Simulation summary

At the PBE+D3(BJ) level, Mg2ZnO3(001) in #71 (film thickness 4.5 Å) shows a calculated smallest direct gap of 0.410 eV.

According to DFT (PBEsol), RuPt2NiAl4 in #47 has an a-axis length of 3.111 angstrom, a b lattice parameter of 5.804 angstrom, a c-axis lattice parameter of 5.905 angstrom, a ρ of 10.25 g/cm^3, a mean nearest-neighbour distance of 2.557 angstrom and a mean Pt–neighbor distance (14 nearest neighbors) of 2.790 angstrom.

At the DFT (PBE) level, the (100) surface of InAl2PAs2 in Imm2 (8.2 Å film) shows a surface energy γ of 0.64 J m⁻².

At the PBE+D2 level, a 2D slab of 3R-MoSSe (N = 2 layers) (remark: doubtful) shows an ionization potential (IP) of 5.78 eV.